Calculated properties

baddeleyite (zirconium oxide), vanadium-on-zirconium substitution, charge +2, spin 1/2, about C1 symmetry / r2SCAN on HSE06 geometries (remark: a lower, rearranged state exists) / net unpaired spin on all oxygen atoms combined: 1.05 electrons / net unpaired spin on all vanadium atoms combined: -0.02 electrons / net unpaired spin on all zirconium atoms combined: -0.03 electrons
bixbyite yttrium(III) oxide, Si_Y–Zr_Y complex, charge +1, spin 1/2, on the Y site with 6 O at a mean 2.28 Å and the Y site with 6 O at a mean 2.28 Å, about C1 symmetry / HSE06 (remark: this charge is never the stable one) / net unpaired spin on all oxygen atoms combined: 0.34 electrons / net unpaired spin on all silicon atoms combined: 0.01 electrons / net unpaired spin on all yttrium atoms combined: 0.20 electrons / net unpaired spin on all zirconium atoms combined: 0.45 electrons
rutile titania in #136, point defect Tc_Ti, charge 0, spin 3/2, about D2h symmetry / r2SCAN on HSE06 geometries / net unpaired spin on all oxygen atoms combined: 0.54 electrons / net unpaired spin on all technetium atoms combined: 2.23 electrons / net unpaired spin on all titanium atoms combined: 0.23 electrons
low quartz (silicon dioxide), P_Si–Zr_Si complex, charge 0, spin 1/2, about C1 symmetry / PBEsol on HSE06 geometries (remark: this charge is never the stable one) / net unpaired spin on all oxygen atoms combined: 0.44 electrons / net unpaired spin on all phosphorus atoms combined: 0.52 electrons / net unpaired spin on all silicon atoms combined: 0.03 electrons / net unpaired spin on all zirconium atoms combined: 0.00 electrons